According to r2SCAN+rVV10, hexagonal Co (0001) grown on rhombohedral MgPSe3 (0001) (remark: this method failed a lab check: work of separation) has an interface separation energy of 1.17 J m⁻².
According to r2SCAN+rVV10, cubic LaPd3 (100) grown on trigonal Te (10-10) (remark: this method failed a lab check: work of separation) has an interface separation energy of 2.05 J m⁻².